DFT-r2SCAN run on V₈Nb₃TiB₈C₄ in Cmmm finished: bulk modulus B_0 = 286 GPa
DFT-PBEsol run on Hg₃TiHf₂B₄ in P3̄m1 finished: bulk modulus B_0 = 148 GPa
DFT-r2SCAN run on Re₂Ti₅B₆ in Cmmm finished: bulk modulus B_0 = 260 GPa
DFT-PBEsol run on AlGaIr₂ in P4/mmm finished: bulk modulus B_0 = 248 GPa